Simulation summary

Within DFT-HSE06, B vacancy in NaLiB2N2H10 (space group P-1) (site 2i at 0.36 0.69 0.7) is found to have a (+/-) charge transition level above the VBM of 4.12 eV and a (+/-) charge transition level below the CBM of 1.44 eV.
Within r2SCAN with HSE06 band edges, N at the O position in Cu2ScGaO4 (space group P-3m1, #164) (Wyckoff position 2d (1/3, 2/3, 0.42), most favorable growth conditions for the defect) (remark: further charges may be stable) is found to have an E_f(q = 0, EF = E_VBM) of 3.58 eV and an E_f(q = -1, EF = E_VBM) of 4.16 eV.
Cl at the O position in Ag6Mo10O33 (space group P-1, #2) (2i site at (0.04, 0.62, 0.63), in equilibrium with the host's decomposition products) was studied in r2SCAN with HSE06 band edges, where its E_f(q = +1, EF = E_VBM) equals -0.21 eV, its E_f(q = 0, EF = E_VBM) equals 1.42 eV and its E_f(q = -1, EF = E_VBM) equals 4.13 eV.
Within DD-RSH-CAM, Mg at the In position in In2AsP (space group I-42d, #122) is found to have a (0/-) charge transition level above the VBM of 0.03 eV and a (0/-) charge transition level below the CBM of 0.94 eV.